the product complex of the gas-phase ligand exchange Pt(CH3)2(cod) + AlH(CH3)2 → PtH(CH3)(cod) + Al(CH3)3 (singlet; cod: 1,5-cyclooctadiene) was studied in PBE0-D3(BJ)//ωB97X-D3(BJ) (remark: not checked against measurements), where its 298 K enthalpy referenced to the isolated reactants equals -101.3 kJ/mol.